With r²SCAN, we obtain for CaInF6 (Fm-3m) a volume of 20 Å³/atom.
Calculations on W2Ta2C3 (C2/m) with EV93 yield a density of states within about 0.2 eV of the Fermi level of 0.315 states/eV per atom.
Calculations on Sc5C3N (P6_3mc) with PET-MAD-S 1.6+D3(BJ) (machine-learned potential) yield a shear modulus (Hill average) of 54.10 GPa, a Young's modulus (Hill average) of 141.0 GPa, an elastic constant C11 of 175.5 GPa, an elastic constant C12 of 103.2 GPa, an elastic constant C13 of 79.93 GPa and an elastic constant C33 of 195.9 GPa.
Calculations on BeHg4Se5 (I-4) ((100) biaxial strain, ε = +1.6%) with GGA-PBEsol yield a volume of 26 Å³/atom.